1. 4H-SiC, C_i-H_i associate, total magnetic moment 0 μB for q = +1 and 1 μB for q = 0: DD-r2SCAN + one-dimensional multiphonon theory with HSE06 coupling (remark: other routes probably dominate; such values missed their lab check badly, and real capture can be far faster) electron capture cross section by direct multiphonon emission at 300 K for the defect in charge state +1 6.6e-22 cm²